First-principles data

* PdNi3Co12 in P-6m2: optPBE-vdW N(E) within ~0.4 eV of E_F 1.048 states/eV per atom, spin polarisation in the vicinity of the Fermi level -55.07 %, largest local magnetic moment (spin contribution) 1.581 Bohr magnetons